Crystal	Symmetry	Functional	Result
SrCu4Al2	I4/mcm	r2SCAN	plasma frequency ωp 5.02 eV; rms electron group velocity at EF 6.29 ×10⁵ m/s; interconnect figure of merit ρλ 13.0 ×10⁻¹⁶ Ω m²; min. plasma freq. 4.48 eV; ħω_p (max) 5.96 eV; resistivity × MFP along the best axis 8.91 ×10⁻¹⁶ Ω m²
Ba2Zn4InGe3	P-4m2	r2SCAN	average Bader charge of Ba 1.23 e; average Bader charge of Zn 0.02 e; average Bader charge of In -0.12 e; average Bader charge of Ge -0.80 e
SrFe(PO4)F2	P21/c	r2SCAN+U	[10−1] hole mass 3.1 m₀; effective mass of holes in the b direction 5.4 m₀; effective hole mass 24° away from the [101] direction 16 m₀
Na3Cd2PtO6	C2/m	HSE06	magnitude of the largest Pt magnetic moment within atomic spheres 0.38 μB; magnitude of the largest O magnetic moment within atomic spheres 0.13 μB